compound & case & functional & remark & initial-state O 1s binding-energy shift (relative to its element's mean in the defect-free film) [eV] & initial-state O 1s binding-energy shift (relative to the same atom without the defect) [eV] \\
\hline
amorphous InGaZnO4 (cooled at 270 K/ps) & O atom (bonded to 1 In, 1 Ga and 1 Zn; 2.62 Å from the defect) at an O vacancy (charge 0; the missing O was bonded to 2 In, 1 Ga and 1 Zn; nearest metals Ga at 1.6 Å, In at 1.9 Å, Zn at 2.0 Å, In at 2.3 Å and In at 3.6 Å) & r2SCAN & not checked against measurements; a learned potential made the glass; with the core hole its sign may differ & 0.23 & 0.32 \\